DFT results

Calculations on NbSBr2 in C2, no. 5 with r2SCAN+D4 (remark: or more) yield a hole effective mass in the heaviest direction of 50 m_e.